DFT results

At the scalar-relativistic Hartree-Fock level, a homonuclear pair of neutral osmium atoms in isolation (lowest electronic state found, spin-unrestricted) (remark: unlike r2SCAN's) shows a net number of unpaired spins (0.5 Å apart) of 0.00, a net number of unpaired spins (1 Å apart) of 6, a net number of unpaired spins (1.1 Å apart) of 6, a net number of unpaired spins (1.2 Å apart) of 6, a net number of unpaired spins (1.8 Å apart) of 4 and a net number of unpaired spins (2 Å apart) of 8.